First-principles data

amorphous HfO2 with 6.7 OH/nm², reaction [C4H9O3P]H* + Ru(EtCp)2 → [C4H9O3P]Ru(EtCp)* + EtCpH (Ru(EtCp)2 = bis(ethylcyclopentadienyl)ruthenium) at a full inhibitor layer of butylphosphonic acid (bound by BuPO3H2 + OH* → PC4H10O3* + H2O; 3.3 per nm²), less one molecule per cell,, 1.19 nm² periodic slab model by rev-vdW-DF2//r²SCAN+rVV10 (remark: not checked against measurements; from a constrained structure, not a true saddle; one patch of a glass that a learned potential made) => transition-state energy (relative to the separated reactants) 1.62 eV, activation barrier (from the adsorbed state) 2.78 eV
aqueous WO2(OH)-OWO2OH + NH3 reaction (W–O cleavage, WO3 cluster model), 3 added explicit waters, c(etchant) = 1 mol/L, via initial addition of the new group to the metal by ωB97M-V/SMD//B3LYP-D4 (remark: this method missed its lab check; the metal has fewer neighbors than in many solids, so may react far more easily than its film; the metal may hold too few waters; ωB97M-V's barriers on metals are below measured ones; forms with a further bridge, which can be much lower, were left out) => gas-phase electronic part of the Gibbs energy barrier at 25 °C 3.6 kJ/mol, continuum solvation part of the Gibbs energy barrier at 25 °C 77.6 kJ/mol, zero-point part of the Gibbs energy barrier at 25 °C -9.8 kJ/mol, thermal enthalpy part of the Gibbs energy barrier at 25 °C 1.0 kJ/mol, entropic (-TΔS) part of the Gibbs energy barrier at 25 °C -2.8 kJ/mol